[RPBE] Sn₄Rh₅Ba₂ [Fmmm], (010) surface plane: RPBE molecular adsorption energy of N₂ = -1.17 eV